r2SCAN meta-GGA gives an O atom (bonded to 1 In, 1 Ga and 1 Zn at 1.81 to 2.07 Å) in amorphous InGaZnO4 (cooled at 270 K/ps) (defect-free, quenched sample 6) (remark: such values missed their lab check; a learned potential made the glass) a C_Q (e²qQ/h) of ¹⁷O of 5.14 MHz and an asymmetry ηQ of the quadrupole coupling tensor of 0.46.